Computed values

According to r²SCAN + SOC, CdCaRb2As2 (P-4m2, no. 115) has a VB spin splitting of 0.00 meV and a conduction band spin-splitting energy of 0.00 meV.
At the r²SCAN + SOC level, Bi2Te4O11 (P21/c, no. 14) shows a VB spin splitting of 0.00 meV, a k-linear spin-splitting coefficient of the valence band of 0.00 eV Å, a conduction band spin-splitting energy of 0.00 meV and a k-linear conduction-band spin-splitting coefficient of 0.00 eV Å.
At the r²SCAN + SOC level, Zr6FeCl14 (Cmce, no. 64) shows a VB spin splitting of 0.00 meV, a k-linear spin-splitting coefficient of the valence band of 0.00 eV Å, a conduction band spin-splitting energy of 0.00 meV and a k-linear conduction-band spin-splitting coefficient of 0.00 eV Å.
According to r²SCAN + SOC, Sr2VO3(PO4) (Cm) has a VB spin splitting of 0.00 meV and a conduction band spin-splitting energy of 0.00 meV.
At the r²SCAN + SOC level, Li6Ge2O7 (P21/c) shows a VB spin splitting of 0.00 meV, a k-linear spin-splitting coefficient of the valence band of 0.00 eV Å, a conduction band spin-splitting energy of 0.00 meV and a k-linear conduction-band spin-splitting coefficient of 0.00 eV Å.
According to r²SCAN + SOC, C12H12BiBr3N2 (P-1, no. 2) has a VB spin splitting of 0.00 meV, a k-linear spin-splitting coefficient of the valence band of 0.00 eV Å, a conduction band spin-splitting energy of 0.00 meV and a k-linear conduction-band spin-splitting coefficient of 0.00 eV Å.
According to r²SCAN + SOC, SnCdTl2O6 (R3, no. 146) has a VB spin splitting of 47 meV, a conduction band spin-splitting energy of 0.00 meV and a k-linear conduction-band spin-splitting coefficient of 0.07 eV Å.
At the r²SCAN + SOC level, Cd(CH4N2S)2(SCN)2·2H2O (P-1, no. 2) shows a VB spin splitting of 0.00 meV, a k-linear spin-splitting coefficient of the valence band of 0.00 eV Å, a conduction band spin-splitting energy of 0.00 meV and a k-linear conduction-band spin-splitting coefficient of 0.00 eV Å.
According to r²SCAN + SOC, K2CaCdBi2 (Ibam) has a VB spin splitting of 0.00 meV, a k-linear spin-splitting coefficient of the valence band of 0.00 eV Å, a conduction band spin-splitting energy of 0.00 meV and a k-linear conduction-band spin-splitting coefficient of 0.00 eV Å.
At the r²SCAN + SOC level, Mo4UNa6O18 (P-1, no. 2) shows a VB spin splitting of 0.00 meV, a k-linear spin-splitting coefficient of the valence band of 0.00 eV Å, a conduction band spin-splitting energy of 0.00 meV and a k-linear conduction-band spin-splitting coefficient of 0.00 eV Å.
According to r²SCAN + SOC, Sr4OF6 (P42/nmc, no. 137) has a VB spin splitting of 0.00 meV, a k-linear spin-splitting coefficient of the valence band of 0.00 eV Å, a conduction band spin-splitting energy of 0.00 meV and a k-linear conduction-band spin-splitting coefficient of 0.00 eV Å.
At the r²SCAN + SOC level, Ag3YCl6 (R-3, no. 148) shows a VB spin splitting of 0.00 meV, a k-linear spin-splitting coefficient of the valence band of 0.00 eV Å, a conduction band spin-splitting energy of 0.00 meV and a k-linear conduction-band spin-splitting coefficient of 0.00 eV Å.
At the r²SCAN + SOC level, Tl2SeO3 (C2/m, no. 12) shows a VB spin splitting of 0.00 meV, a k-linear spin-splitting coefficient of the valence band of 0.00 eV Å, a conduction band spin-splitting energy of 0.00 meV and a k-linear conduction-band spin-splitting coefficient of 0.00 eV Å.
According to r²SCAN + SOC, InLaBa3S6 (R-3c, no. 167) has a VB spin splitting of 0.00 meV, a k-linear spin-splitting coefficient of the valence band of 0.00 eV Å, a conduction band spin-splitting energy of 0.00 meV and a k-linear conduction-band spin-splitting coefficient of 0.00 eV Å.
At the r²SCAN + SOC level, La2Ag2O2TeS (P4mm) shows a VB spin splitting of 0.00 meV, a k-linear spin-splitting coefficient of the valence band of 0.09 eV Å, a conduction band spin-splitting energy of 0.00 meV and a k-linear conduction-band spin-splitting coefficient of 0.09 eV Å.
According to r²SCAN + SOC, C5H11ClN4O (P21, no. 4) has a VB spin splitting of 0.00 meV and a conduction band spin-splitting energy of 0.00 meV.
At the r²SCAN + SOC level, BaW2O4(PO4)2 (P21/c) shows a VB spin splitting of 0.00 meV, a k-linear spin-splitting coefficient of the valence band of 0.00 eV Å, a conduction band spin-splitting energy of 0.00 meV and a k-linear conduction-band spin-splitting coefficient of 0.00 eV Å.
At the r²SCAN + SOC level, CdAg3Na3Cl8 (R-3m, no. 166) shows a VB spin splitting of 0.00 meV, a k-linear spin-splitting coefficient of the valence band of 0.00 eV Å, a conduction band spin-splitting energy of 0.00 meV and a k-linear conduction-band spin-splitting coefficient of 0.00 eV Å.
According to r²SCAN + SOC, CuNbO3 (P21/c) has a VB spin splitting of 0.00 meV, a k-linear spin-splitting coefficient of the valence band of 0.00 eV Å, a conduction band spin-splitting energy of 0.00 meV and a k-linear conduction-band spin-splitting coefficient of 0.00 eV Å.
At the r²SCAN + SOC level, CaCl2-type CaBr2 shows a VB spin splitting of 0.00 meV, a k-linear spin-splitting coefficient of the valence band of 0.00 eV Å, a conduction band spin-splitting energy of 0.00 meV and a k-linear conduction-band spin-splitting coefficient of 0.00 eV Å.
At the r²SCAN + SOC level, C6HF3N4 (P212121, no. 19) shows a VB spin splitting of 0.00 meV and a conduction band spin-splitting energy of 0.00 meV.
At the r²SCAN + SOC level, Y2BrCl2 (C2/m) shows a VB spin splitting of 0.00 meV, a k-linear spin-splitting coefficient of the valence band of 0.00 eV Å, a conduction band spin-splitting energy of 0.00 meV and a k-linear conduction-band spin-splitting coefficient of 0.00 eV Å.
At the r²SCAN + SOC level, Hg2Cs2GeBr4 (I4/mmm, no. 139) shows a VB spin splitting of 0.00 meV, a k-linear spin-splitting coefficient of the valence band of 0.00 eV Å, a conduction band spin-splitting energy of 0.00 meV and a k-linear conduction-band spin-splitting coefficient of 0.00 eV Å.
At the r²SCAN + SOC level, Li4SiO4 (Cmcm, no. 63) shows a VB spin splitting of 0.00 meV, a k-linear spin-splitting coefficient of the valence band of 0.00 eV Å, a conduction band spin-splitting energy of 0.00 meV and a k-linear conduction-band spin-splitting coefficient of 0.00 eV Å.
According to r²SCAN + SOC, AgTl2AsCl6 (I4/m, no. 87) has a VB spin splitting of 0.00 meV, a k-linear spin-splitting coefficient of the valence band of 0.00 eV Å, a conduction band spin-splitting energy of 0.00 meV and a k-linear conduction-band spin-splitting coefficient of 0.00 eV Å.
According to r²SCAN + SOC, U2YK3O9 (P-3m1, no. 164) has a VB spin splitting of 0.00 meV, a k-linear spin-splitting coefficient of the valence band of 0.00 eV Å, a conduction band spin-splitting energy of 0.00 meV and a k-linear conduction-band spin-splitting coefficient of 0.00 eV Å.
At the r²SCAN + SOC level, C10H15ClN4O2S (P-1, no. 2) shows a VB spin splitting of 0.00 meV, a k-linear spin-splitting coefficient of the valence band of 0.00 eV Å, a conduction band spin-splitting energy of 0.00 meV and a k-linear conduction-band spin-splitting coefficient of 0.00 eV Å.
At the r²SCAN + SOC level, RbAsBr4 (Cmcm, no. 63) shows a VB spin splitting of 0.00 meV, a k-linear spin-splitting coefficient of the valence band of 0.00 eV Å, a conduction band spin-splitting energy of 0.00 meV and a k-linear conduction-band spin-splitting coefficient of 0.00 eV Å.
According to r²SCAN + SOC, AlAsBr6 (C2/m, no. 12) has a VB spin splitting of 0.00 meV, a k-linear spin-splitting coefficient of the valence band of 0.00 eV Å, a conduction band spin-splitting energy of 0.00 meV and a k-linear conduction-band spin-splitting coefficient of 0.00 eV Å.
At the r²SCAN + SOC level, Na3Si3N5 (P-1, no. 2) shows a VB spin splitting of 0.00 meV, a k-linear spin-splitting coefficient of the valence band of 0.00 eV Å, a conduction band spin-splitting energy of 0.00 meV and a k-linear conduction-band spin-splitting coefficient of 0.00 eV Å.
According to r²SCAN + SOC, PbLi3KO4 (P-1, no. 2) has a VB spin splitting of 0.00 meV, a k-linear spin-splitting coefficient of the valence band of 0.00 eV Å, a conduction band spin-splitting energy of 0.00 meV and a k-linear conduction-band spin-splitting coefficient of 0.00 eV Å.
According to r²SCAN + SOC, ordered WTe0.5Se1.5 (P3m1, no. 156) has a VB spin splitting of 0.00 meV, a k-linear spin-splitting coefficient of the valence band of 0.11 eV Å and a conduction band spin-splitting energy of 31 meV.